First-principles data

Compound; Symmetry; System; Theory; Remark; Result
CHCHCHCHCC adsorbed on Cu(111); -; -; optB88-vdW//rev-vdW-DF2; the same calculation in rev-vdW-DF2 missed its lab check; E_f (vs. CH4(g), H2(g)) 9.02 eV
CH3CHC* → CH2CHC* + H* on Rh(211); -; -; r2SCAN+rVV10//rev-vdW-DF2; "not checked against measurements; the slab's lower magnetic state isn't used"; surface reaction energy ΔE, each adsorbate in its own cell -0.45 eV
isolated Mo_ad on Ta(110) (biaxial tension, ε = 1.5%); -; -; r2SCAN+rVV10; -; "shortest distance to an Ta atom at the transition state of the lowest-barrier hop 2.42 angstrom; hTS of the easiest hop (zero at the clean surface's outermost atom) 1.82 angstrom; Bader partial charge at the lowest-barrier hop's transition state -0.43 e; abs(ms) of the adatom from Hirshfeld partitioning, saddle point of the lowest-barrier hop 0.89 μ_B"
methylated a-SiO2 (SiOCH model) with 2.8 Si-CH3 and 1.4 OH per nm²; -; "reaction O-[C3H9Si]* + Ru(acac)2(CO)2 → O-Ru(acac)(CO)2* + [C3H9Si]acac (Ru(acac)2(CO)2 = bis(acetylacetonato)dicarbonylruthenium) at a full inhibitor layer of (dimethylamino)trimethylsilane (bound by SiMe3(NMe2) + H* → SiC3H9* + C2H7N; 0.7 per nm²), 10 Pa gas pressure, 1.45 nm² cell"; transition-state theory on rev-vdW-DF2//r2SCAN+rVV10; "not checked against measurements; one patch of a glass that a learned potential made; the slab may have a lower form; with estimated vibrations"; "lg(r_net / s⁻¹) per site, competing pathways excluded, T = 150 °C -34.5; lg(r_net / s⁻¹) per site, competing pathways excluded, T = 250 °C -28.5; lg(r_net / s⁻¹) per site, competing pathways excluded, T = 350 °C -24.4"
germanium; -; nitrogen substitutional, at the measured lattice, charge 0, Td symmetry, local vibrational mode: the only one, 3-fold degenerate; r2SCAN; "the cell may be too small; may depend on the cell's size and k-points"; harmonic wavenumber shift Δν for ¹⁵N-for-¹⁴N substitution at the defect's nitrogen atom -10.3 1/cm
[GaF2(H2O)4]⁺ in aqueous solution; -; six-coordinate octahedral, total spin 0; ωB97M-V/SMD//B3LYP-D4 with no outer waters; -; "HOMO energy -12.567 eV; lowest unoccupied molecular orbital (LUMO) energy (state may be diffuse) 0.301 eV; implicit solvation energy -352.0 kJ mol⁻¹; dipole moment in the center-of-mass frame 5.00 D"
Be-doped rock-salt MgO (2 Be replacing Mg in 16 formula units); -; single SQS, (111) film under -1% biaxial strain, space group P1, pseudocubic axes a ≤ b ≤ c; PBEsol on r2SCAN+rVV10 geometries; this method missed its lab check; "ion-clamped dielectric constant in the a direction 3.17; b-axis optical permittivity 3.17; c-axis electronic dielectric constant 3.19"
B2 IrAl; -; no grain boundaries, completely diffuse surface scattering, orientation average; r2SCAN + a Boltzmann size-effect model; "not checked against measurements; its bulk resistivity comes from a calculation that missed its lab check"; "resistivity of a 5 nm wide square wire at 295 K 53.0 micro-ohm cm; resistivity of a 10 nm wide square wire at 295 K 29.9 micro-ohm cm; resistivity of a 20 nm wide square wire at 295 K 17.7 micro-ohm cm; resistivity of a 50 nm wide square wire at 295 K 9.64 micro-ohm cm"
gaseous NiCl2(SMe2); -; name: dichloro(dimethyl sulfide)nickel; binary-encounter-Bethe (BEB) theory on Hartree-Fock orbitals with an ωB97M-V threshold; "not checked against measurements; its ionization threshold is unsure; Hartree-Fock's electronic state may differ from DFT's"; "Maxwellian EII rate coefficient at kT_e = 2 eV 3.3e-16 m³/s; Maxwellian EII rate coefficient at kT_e = 3 eV 3e-15 m³/s; Maxwellian EII rate coefficient at kT_e = 5 eV 2.1e-14 m³/s; Maxwellian EII rate coefficient at kT_e = 10 eV 1.2e-13 m³/s"
CH3C(CH)CH2 adsorbed on Si-terminated hexagonal MoSi2(10-11); -; -; r2SCAN+rVV10//rev-vdW-DF2; the same calculation in rev-vdW-DF2 missed its lab check; E_f (vs. CH4(g), H2(g)) 3.00 eV
vacuum-separated HfO2 (100) slab containing 8 cation planes and constructed from the tetragonal structure (space group P42/nmc); -; Miller indices refer to a 3.6 × 3.6 × 5.2 Å cell, 1×2 supercell, clean surfaces; r2SCAN+rVV10; "not checked against measurements; it may have no barrier to the lower form; only metastable"; "⟨d_bond⟩ in cation layer 1 from the higher-E_vac face 2.123 angstrom; ⟨d_bond⟩ in cation layer 2 from the higher-E_vac face 2.123 angstrom; ⟨d_bond⟩ in cation layer 3 from the higher-E_vac face 2.163 angstrom; ⟨d_bond⟩ in cation layer 4 from the higher-E_vac face 2.142 angstrom; ⟨d_bond⟩ in cation layer 5 from the higher-E_vac face 2.150 angstrom; ⟨d_bond⟩ in cation layer 6 from the higher-E_vac face 2.132 angstrom"
carbon-doped phosphorene, carbon on the phosphorus site, free-standing monolayer; -; -; dielectric-dependent range-separated hybrid r2SCAN; -; "favored charge state with the Fermi energy at the gap centre 0.00 e; maximum stable defect charge q_max 1 e; stable charge state, min. -1 e"
isolated neutral S–As diatomic system; -; lowest state found, referenced to the free atoms; scalar-relativistic ωB97M-V; not checked against measurements; "interaction potential at an internuclear distance of 1.1 Å 57.16 eV; interaction potential at an internuclear distance of 1.2 Å 35.81 eV; interaction potential at an internuclear distance of 1.3 Å 21.14 eV; interaction potential at an internuclear distance of 1.4 Å 11.28 eV; interaction potential at an internuclear distance of 1.5 Å 4.834 eV; interaction potential at an internuclear distance of 1.6 Å 0.751 eV"
gas-phase reaction Ru(tBu-amd)2(CO)2 + NH3 → Ru(NH2)(tBu-amd)(CO)2 + HtBu-amd; -; tBu-amd: N,N'-di-tert-butylacetamidinato; PBE0-D3(BJ); not checked against measurements; "enthalpy of reaction at 298 K 112.4 kJ mol⁻¹; reaction entropy at a temperature of 298 K and a pressure of 1 bar 85 J/(mol K)"
the gas-phase dissociation Te(iPr)F → TeF + iPr; -; -; PBE0-D3(BJ)//ωB97X-D3(BJ); not checked against measurements; dissociation energy at 0 K 2.11 eV
dissociation of gas-phase AsH2(NH2)⁺ into AsH(NH2)⁺ and H; -; -; ωB97M-V//ωB97X-D3(BJ); not checked against measurements; ΔE_diss(0 K) 1.56 eV
SiO2/Mo(111) interface with a thin melt-quenched SiO2 layer on bcc Mo; -; layer coverage 39 nm⁻², mean over 2 configurations, surface supercell area 155 Å²; PBEsol + Boltzmann transport; "the same calculation in r2SCAN missed its lab check; a learned potential made the layer"; "degree of diffuse electron scattering, 1 - p (0 when purely specular) 0.872; surface-scattering contribution to the resistivity–thickness product per surface, thick-film limit 9.81 μΩ cm nm"
orthorhombic Hf0.5Zr0.5O2 between TiN(111) electrodes; -; "O atom (bonded to 2 Hf at 1.99 to 2.10 Å and 1 Zr at 2.13 Å; 3.6 Å into the orthorhombic Hf0.5Zr0.5O2 from the electrode's outer plane that the polarization points away from) in a stack"; r2SCAN ΔSCF; "atoms' shifts narrowly missed their lab check; one small model of the interface; the stack's own moments are left out; the shift's zero is unsure by a few tenths of an eV"; ΔEB(O 1s) relative to the average at 3–5.5 Å from the metal in orthorhombic Hf0.5Zr0.5O2 -0.06 eV
reaction 19/6 NiAl(s) + NiCl2(g) → 5/6 Ni5Al3(s) + 1/3 [AlCl3]2(g); -; -; RPBE//rev-vdW-DF2; this method missed its lab check, putting depositions too far uphill; "electronic energy change of the reaction, ΔE -2.80 eV; Gibbs free energy change at 200 °C for gaseous reactants and products each at 1 bar -2.14 eV; Gibbs free energy change at 300 °C for gaseous reactants and products each at 1 bar -2.01 eV; Gibbs free energy change at 400 °C for gaseous reactants and products each at 1 bar -1.88 eV"
amorphous Ta2O5 surface with an OH density of 4.7 nm⁻²; -; "bis(ethylcyclopentadienyl)ruthenium adsorbed on a full inhibitor layer of aniline (bound by aniline + OH* → C6H6N* + H2O; 3.9 per nm²), less one molecule per cell,, 1.27 nm² supercell"; r2SCAN+rVV10; "not checked against measurements; crowded by its periodic images; one patch of a glass that a learned potential made; the slab has a lower form"; adsorption energy for molecular (undissociated) adsorption, negative if favourable -0.75 eV
GaN(0001), with three F for every four top Ga atoms; -; reaction Ga* + F* + Hhfac(g) → Ga(hfac)* + HF(g) at a top Ga atom (originally bonded to 3 N and 3 F), 1.40 nm² surface cell; ωB97M-V//r2SCAN+rVV10; "not checked against measurements; the polar slab has an unscreened field"; reaction energy of the ligand uptake step -1.50 eV
ScOsB2; #62; r2SCAN-relaxed structure, b < a < c; PBEsol + Boltzmann transport with a constant relaxation time; the same calculation in r2SCAN missed its lab check on Hall coefficients for a constant mean free path; "weak-field ordinary Hall coefficient at 295 K with the magnetic field along the a axis -16.9 ×10⁻¹⁰ m³/C; ordinary Hall coefficient for B ∥ b and ωcτ ≪ 1 at 295 K (RH < 0 for electrons) -0.045 ×10⁻¹⁰ m³/C; weak-field ordinary Hall constant at 295 K for a c-axis field (positive if hole-like) 0.377 ×10⁻¹⁰ m³/C; ordinary ⟨RH⟩ (295 K, B → 0, orientation average) -5.51 ×10⁻¹⁰ m³/C"
gas-phase dissociative electron attachment e⁻ + SnF4(NCMe) → SnF3(NCMe) + F⁻; -; NCMe: acetonitrile; r2SCAN-D4//ωB97X-D3(BJ); not checked against measurements; 0 K thermochemical limit for the reaction 1.43 eV
hydroxylated α-Al2O3(0001) (15.3 bridging OH/nm²); -; "Br atom (bonded to Zr; accepting 2 H bonds from O; one of 4 alike) of intact adsorbed ZrBr4, coverage = 0.73/nm2"; r2SCAN ΔSCF on r2SCAN+rVV10 geometries; not checked against measurements; "Br 3d5/2 core-level shift with respect to Zr-bound Br in gaseous ZrBr4 -3.69 eV; initial-state term of ΔEB(Br 3d5/2) relative to Br attached to Zr in ZrBr4 gas -2.81 eV; core-hole screening part of the Br 3d5/2 CLS relative to Br bonded to Zr in an isolated ZrBr4 molecule -0.88 eV"
the aqueous cleavage of the Ge-O bond of Ge(OH)3-OSiH3 (a cluster model of SiGe's oxide) by H3PO4; -; 3 further explicit waters, etchant at 1 mol/L, associative path; r2SCAN-D4/SMD//B3LYP-D4; "this method missed its lab check; the change with temperature is unreliable"; "log₁₀(k_TST/s⁻¹) per bond (80 °C, [etchant] = 1 M) 6.7; log₁₀(k_TST/s⁻¹) per bond (160 °C, [etchant] = 1 M) 5.8"
the gas-phase abstraction SiH(CH3)3 + H → SiH(CH2)(CH3)2 + H2; -; -; ωB97X-D3(BJ); -; "ΔS‡(298 K, 1 bar) relative to separated reactants on the doublet surface -87.6 J/(mol K); ΔZPVE from the separated reactants to the doublet TS -6.0 kJ mol⁻¹"
monoclinic ZrO2 (space group P21/c) with 6.25% Ge on the cation sublattice, the dopants stacked plane by plane in adjacent cation planes perpendicular to the c axis of the polar phase; -; Zr30Ge2O64 supercell, zero stress; PBEsol; not checked against measurements; energy relative to the polar orthorhombic Pca2_1 phase -47.0 meV per formula unit
nickel disilicide; #225; Si_Ni antisite paired with an Ni interstitial, lowest-energy configuration found; r2SCAN + dilute-defect thermodynamics; "not checked against measurements; which defect holds an off-stoichiometry is unsure"; "effective defect formation energy E_f,eff from the local Arrhenius slope of concentration at 300 °C, stoichiometric compound 3.69 eV; apparent activation energy of defect formation at 300 °C for a 0.2 at.% Ni excess 4.14 eV; apparent activation energy of defect formation at 300 °C for a 0.2 at.% Si excess 3.40 eV"
gaseous [MgF2]2; -; name: magnesium difluoride dimer; binary-encounter-Bethe (BEB) theory on Hartree-Fock orbitals with an ωB97M-V threshold; "not checked against measurements; its ionization threshold is unsure"; "Maxwellian EII rate coefficient at kT_e = 2 eV 4.2e-17 m³/s; Maxwellian EII rate coefficient at kT_e = 3 eV 5.5e-16 m³/s; Maxwellian EII rate coefficient at kT_e = 5 eV 5.3e-15 m³/s; Maxwellian EII rate coefficient at kT_e = 10 eV 3.7e-14 m³/s"
rhombohedral germanium(II) telluride; -; tantalum substituting for germanium, each chemical potential set to the energy per atom of the pure element; rev-vdW-DF2 with HSE06 band edges; not checked against measurements; "ΔHf (EF = E_VBM + Eg/2) 1.81 eV; preferred defect charge q with the electron chemical potential at mid-gap 1 e"
gaseous Mo(NMe2)4⁺; -; doublet, cation of: tetrakis(dimethylamido)molybdenum; ωB97X-D3(BJ); -; "Hirshfeld charge of the molybdenum atom 0.83 e; charge per NMe2 ligand (Hirshfeld) 0.04 e; spin population (Hirshfeld) of the molybdenum atom 0.86; ρ_spin(Hirshfeld) per NMe₂ ligand 0.03"
amorphous In-Ga-Zn-O (In:Ga:Zn = 4:1:1); -; "In atom (neighbours O at 2.07, 2.13, 2.15, 2.16, 2.24 and 2.37 Å; nearest metal Zn at 2.94 Å; 2.81 Å from the defect) at interstitial H (charge +1; as a hydroxyl; nearest metals In at 2.5 Å, In at 2.6 Å, In at 2.8 Å, Ga at 3.1 Å and In at 3.1 Å)"; HSE06 on r2SCAN geometries; "such values missed their lab check, which had only other elements; a learned potential made the glass"; "C_Q (e²qQ/h) of ¹¹⁵In 242 MHz; EFG asymmetry parameter η 0.76"